DFT results

Hf3Mo2CrN6 (space group P3m1, No. 156) by PBEsol (remark: not the ground state) => DOS within ~0.4 eV of E_F 0.421 states/eV per atom, spin polarization P close to the Fermi level 6.38 %, maximum atom-resolved spin moment 1.656 μB
HfZrTi2N2 (space group P21), -1.2% biaxial strain in the (010) plane by PET-OMat-S (machine-learned potential) => energy relative to the unstrained structure 4.213 meV per atom, mean in-plane stress (negative in compression) -2.086 GPa
MnBiSbSe4, sheet by PBEsol => net magnetic moment μ 0.71 μB per atom
TiW2VSi4 (space group Pmm2, No. 25) by PET-MAD-S 1.6 (machine-learned potential) (remark: doubtful: it relaxed to a cell whose proportions differ from the given one's by over 8%) => Voigt–Reuss–Hill shear modulus 82.44 GPa, Hill-averaged Young's modulus 211.9 GPa, ν_VRH 0.285, v_L (polycrystal) 5.806 km/s, aggregate shear-wave velocity V_S 3.184 km/s, Debye temperature from elastic constants 430.7 K